{"formula": "reactant complex of the gas-phase abstraction Ru(cymene)(tmm) + H → Ru(cyclo[C(CH(CH2)(CH3))CHCHC(CH3)CHCH])(tmm) + H2", "case": "doublet; cymene: p-cymene, tmm: trimethylenemethane", "xc": "ωB97M-V//ωB97X-D3(BJ)", "remark": "not checked against measurements", "relative enthalpy ΔH at 298 K (isolated reactants taken as zero) [kJ/mol]": 0.6}
{"formula": "pre-reactive complex in the gas-phase reaction of WCl5 with (CH3)2NNH2 forming W(CH3N(CH3)NH)Cl4 and HCl", "case": "doublet", "xc": "PW6B95-D3(BJ)//ωB97X-D3(BJ)", "remark": "not checked against measurements; strong spin-orbit coupling is left out", "relative enthalpy ΔH at 298 K (isolated reactants taken as zero) [kJ/mol]": -114.9}
{"formula": "post-reaction complex for the gas-phase ligand metathesis WOCl4 + Zn(C2H5)2 → WO(C2H5)Cl3 + Zn(C2H5)Cl", "case": "singlet", "xc": "r2SCAN-D4//ωB97X-D3(BJ)", "remark": "not checked against measurements", "relative enthalpy ΔH at 298 K (isolated reactants taken as zero) [kJ/mol]": -118.4}
{"formula": "the reactant complex of the gas-phase ligand exchange Ir(CH2CHCH2)(CO)3 + Al(CH3)3 → Ir(CH3)(CO)3 + Al(CH2CHCH2)(CH3)2", "case": "singlet", "xc": "PW6B95-D3(BJ)//ωB97X-D3(BJ)", "remark": "not checked against measurements", "relative enthalpy ΔH at 298 K (isolated reactants taken as zero) [kJ/mol]": -48.5}
{"formula": "intermediate of the gas-phase oxidative addition Ir(EtCp) + CH4 → IrH(EtCp)(CH3)", "case": "triplet, with both the old and the new bonds", "xc": "ωB97M-V//ωB97X-D3(BJ)", "remark": "not checked against measurements; strong spin-orbit coupling is left out", "relative enthalpy ΔH at 298 K (isolated reactants taken as zero) [kJ/mol]": -75.4}
{"formula": "gas-phase InF3 + Si2H6 silylation product complex before separation into In(SiH3)F2 and SiH3F", "case": "singlet", "xc": "r2SCAN-D4//ωB97X-D3(BJ)", "remark": "not checked against measurements", "relative enthalpy ΔH at 298 K (isolated reactants taken as zero) [kJ/mol]": -191.5}
{"formula": "gas-phase TaI5···Al(C2H5)3 adduct formed prior to ligand exchange to Ta(C2H5)I4 and Al(C2H5)2I", "case": "singlet", "xc": "PBE0-D3(BJ)//ωB97X-D3(BJ)", "remark": "not checked against measurements", "relative enthalpy ΔH at 298 K (isolated reactants taken as zero) [kJ/mol]": -47.8}
{"formula": "the reactant complex of the gas-phase ligand exchange NbBr5 + AlI3 → NbBr4I + AlBrI2", "case": "singlet", "xc": "r2SCAN-D4//ωB97X-D3(BJ)", "remark": "not checked against measurements", "relative enthalpy ΔH at 298 K (isolated reactants taken as zero) [kJ/mol]": -45.3}